| formula | space group | system | method | DOS near EF (about ±0.4 eV) [states/eV per atom] |
|---|---|---|---|---|
| NbW2CN2 | No. 187 | neutral N vacancy (VN), simulation box of 24 atoms | DFT-LDA | 0.327 |